DFT results

- GaAl$_2$As$_3$ (P3m1), neutral native aluminum interstitial ($\mathrm{Al_{i}}$), 36-atom cell: DFT (PBE) largest displacement of a host atom 0.159 Å
- Ti2SSe3 (P3m1), neutral H interstitial, 24-atom cell: PBE+D3(BJ) largest displacement of a host atom 0.070 Å